Computed values

At the r2SCAN+U level, 6H-Ba₃NiRu₂O₉ shows a shear modulus of 59.6 GPa, a modulus of elasticity of 154 GPa, a transverse contraction ratio of 0.29, a crystallographic density Dx of 6.68 g/cc, a bulk modulus B of 122 GPa and an elastic anisotropy index Aᵁ of 0.18.

According to r2SCAN meta-GGA, ScNbRu2 (Fm-3m) has a shear modulus of 99.5 GPa, a modulus of elasticity of 257 GPa, a transverse contraction ratio of 0.29, a crystallographic density Dx of 8.87 g/cc, a bulk modulus B of 208 GPa and an elastic anisotropy index Aᵁ of 0.35.